Computed values

Crystal & Space group & Theory & V$_0$ (MLIP-relaxed structure) [Å³/atom] & MLIP formation energy (MLIP-relaxed structures) [eV per atom] & ΔE$_{MLIP}$ vs. competing phases (all phases MLIP-relaxed) [meV per atom] \\
\hline
NbIn$_3$F$_6$ & P-3, no. 147 & the learned potential PET-MAD, at its own relaxed structure and not DFT's & 18.29 & -2.329 & 92 \\